DFT results

When monoclinic Pb$_{12}$Zr$_{36}$O$_{11}$N (No. 10) (NSP calculation) is calculated with r2SCAN meta-GGA, the ρ is 8.83 g cm⁻³, the cohesive energy per atom is 5.81 eV per atom and the Fermi-level density of states is 0.69 per eV per atom.
When orthorhombic NiGd$_2$BaO$_5$ (No. 71) is calculated with HSE06 hybrid DFT, the computed minimum direct band gap is 3.79 eV.
We ran HSE06 hybrid DFT on Li3Ti2V3O10 (P-1) and found that its cell volume per atom is 10.2 Å^3/atom.
We ran r2SCAN meta-GGA on the (211) surface of CaMg4Au2 (P42/mnm) and found that its work function Φ is 3.63 eV.
When CaNiGe (Pnma) is calculated with HSE06 hybrid DFT, the computed band gap is 0.00 eV.
When the (11-20) surface of ZnCoFe4O8 (R3m) (on: cation) is calculated with r2SCAN+U, the E$_{ads}$(NH$_3$) on a metal or metalloid ion is -1.53 eV.
When an orthorhombic Bi$_2$In$_2$Cs$_3$(001) slab (No. 71) is calculated with r2SCAN meta-GGA, the r2SCAN energy change on adsorption of H$_2$O without dissociation is -0.57 eV.
We ran r2SCAN+rVV10 on a NiAs-type RhTe(20$\bar{2}$1) slab and found that its work function Φ is 4.80 eV.
When MgNbN2 (P63/mmc) is calculated with r2SCAN meta-GGA, the bulk modulus B is 229 GPa.
We ran the study of adsorption in HSE06 (starting from r2SCAN's structures) on a monoclinic Hf$_6$N$_5$(10$\bar{1}$) slab (No. 12) and found that its H adsorption energy (HSE06) is -0.33 eV, its N adsorption energy (HSE06) is -3.48 eV and its E$_{ads}$(H) − E$_{ads}$(N) (HSE06) is 3.14 eV.
When hexagonal PdPrSb (No. 194) is calculated with r2SCAN meta-GGA, the cell volume per atom is 24.9 Å^3/atom.
We ran r2SCAN+rVV10 on rhombohedral Al$_{31}$RhSb$_8$As$_{24}$ (No. 160) and found that its bulk modulus B is 71 GPa.
When GaAs is calculated with r2SCAN+rVV10, the A({001})/A$_{total}$ from the Wulff construction is 0.0 %.
When the (0001) surface of DyBiSe3 (R3m) is calculated with r2SCAN+rVV10, the γ$_{surf}$ is 0.20 J m-2.
When cubic InAc$_2$Te (No. 225) is calculated with r2SCAN+rVV10, the cell volume per atom is 34.4 Å^3/atom.
When the (21-32) surface of Zr5Ga3C (P63/mcm) is calculated with r2SCAN meta-GGA, the γ$_{surf}$ is 1.96 J m-2.